compound & space group & case & functional & remark & theoretical HOMO-LUMO energy gap ΔEHL [eV] \\
\hline
SnSi3 & #8 & neutral silicon antisite on the tin site, supercell of 40 atoms & PBEsol & doubtful: the cell isn't fully relaxed & 0.145 \\